DFT results

[optB86b-vdW] tetragonal ScYN₂ (P4/mmm, #123), [110] axis strained uniaxially by -0.8%: E(ε) − E(0) = 0.962 meV per atom, axial stress under uniaxial loading (tensile positive) = -2.784 GPa
[PET-OMat-S (machine-learned potential)] monoclinic MoWGeSi₃ (Cm, #8), [100] axis strained uniaxially by +1.5%: E(ε) − E(0) = 3.534 meV per atom, axial stress under uniaxial loading (tensile positive) = 5.307 GPa
[MACE-MPA-0+D3(BJ) (machine-learned potential)] trigonal Mo₂S₃Se (P3̄m1, #164), biaxial ε∥ = +3%, (0001) plane: E(ε) − E(0) = 30.37 meV per atom, average in-plane normal stress (+ tensile, − compressive) = 8.153 GPa
[PET-OMAD-S+D3(BJ) (machine-learned potential)] monoclinic Mo₂W₂S₇Se (Pm, #6), biaxial ε∥ = -2.4%, (001) plane: E(ε) − E(0) = 19.07 meV per atom, average in-plane normal stress (+ tensile, − compressive) = -7.927 GPa